First-principles data

Task: estimate the r2SCAN+rVV10 result for HfTe$_{2}$ in P6$_{3}$mc (biaxial ε$_{∥}$ = +1.6%, (0001) plane) (remark: doubtful: the gap is so narrow that the bands may be crossed or inverted).
Answer: computed minimum direct band gap 0.813 eV

Q: What does PET-MAD-S 1.6 (machine-learned potential) give for TaRh in R$\bar{3}$m?
A: The formation energy is -0.29 eV atom⁻¹.